At the DFT-r2SCAN level, zirconium molybdenum silicide (ZrMoSi) (Pnma) shows an electrical resistivity at 300 K of 40.0 micro-ohm cm.
At the DFT-r2SCAN level, shandite-type Tl2Pd3S2 shows an electrical resistivity at 300 K of 67.0 micro-ohm cm.